HSE predicts that Pb2Hg2SSe3 [R3m] has a calculated VBM–CBM gap of 0.8 eV. GGA-PBEsol predicts that Cd₃In₄ [#166] (under an applied pressure of 1.5 GPa) has a calculated VBM–CBM gap of 0.0 eV. HSE06@PBE predicts that In5GaP6 [P3m1] (+2% biaxial strain in the (0001) plane) has a calculated VBM–CBM gap of 1.0 eV. HSE gives Al₂O₆Te [#162] (under biaxial strain of -1.5% in the (112̄0) plane) a calculated VBM–CBM gap of 4.0 eV. HSE gives FeGaPt₂ [#123] a calculated VBM–CBM gap of 0.0 eV. HSE predicts that GaSe2 [P1] (+2.4% uniaxial strain along [100], other dimensions held) has a calculated VBM–CBM gap of 1.5 eV. r2SCAN+rVV10 gives Hf3Sn2Se7Te3 [P3m1] a calculated VBM–CBM gap of 0.0 eV. HSE03 predicts that Mo₂Nb₂TaW₆ [#8] (under biaxial strain of -2% in the (100) plane) has a calculated VBM–CBM gap of 0.0 eV. r2SCAN+rVV10 predicts that Cd₂CuC₁₀N₄O₈H₁₄Cl₄ [#2] has a calculated VBM–CBM gap of 1.6 eV. HSE predicts that In₆O₁₂SSr₄ [#217] has a calculated VBM–CBM gap of 2.7 eV. r²SCAN predicts that ilmenite-type CuO₃V [#148] has a calculated VBM–CBM gap of 0.7 eV. B1WC gives stannite copper cadmium tin selenide [#121] a calculated VBM–CBM gap of 0.5 eV. Experimentally, Cu2CdSnSe4 (I-42m) has a band gap of 0.96 eV (tetragonal). BEEF-vdW gives Al₃CoNi₃Pt [#38] (under biaxial strain of +1.5% in the (010) plane) a calculated VBM–CBM gap of 0.0 eV. QSGW predicts that TiS₂ (titanium(IV) sulfide) [#186] has a calculated VBM–CBM gap of 0.9 eV. Experimentally, TiS2 (P-3m1) has a band gap of 0.2 eV (approximate, degenerate semiconductor). PBEsol+SOC predicts that PuSb [P63/mmc] has a calculated VBM–CBM gap of 0.0 eV. PBE0 gives Sb₂S₃ (antimony sulfide) [#167] (fixed Sb₂Se₃ cell) a calculated VBM–CBM gap of 2.4 eV. Experimentally, unstrained Sb2S3 (orthorhombic, Pnma) has a band gap of 1.7 eV (300 K). HISS predicts that B₂InP₃ [#176] has a calculated VBM–CBM gap of 0.0 eV. HSE predicts that Al6N3P2As [Pmm2] (at 8 GPa) has a calculated VBM–CBM gap of 0.0 eV. HSE gives CrN₂ (chromium dinitride) [#187] a calculated VBM–CBM gap of 0.6 eV. r2SCAN+D3(BJ) predicts that C₆H₃Cl₂NO₂ [#11] (under an applied pressure of 2 GPa) has a calculated VBM–CBM gap of 2.2 eV. HSE predicts that Cu2ZnSiS4 [Pmn21] (+4.5% uniaxial strain along [010], other dimensions held) has a calculated VBM–CBM gap of 2.6 eV. Experiment gives unstrained Cu2ZnSiS4 (wurtz-stannite, Pmn21) a band gap of 2.99 eV (indirect, E perpendicular to c, extrapolated to 0 K). GGA-PBEsol predicts that BrFN₂Sr₄ [#166] has a calculated VBM–CBM gap of 1.6 eV. BLYP+D3 predicts that Ba₂O₇Sn₂Sr [#139] (under an applied pressure of 10 GPa) has a calculated VBM–CBM gap of 2.6 eV. GGA-PBEsol predicts that CaWO₄ (calcium tungsten oxide) [#13] has a calculated VBM–CBM gap of 3.4 eV.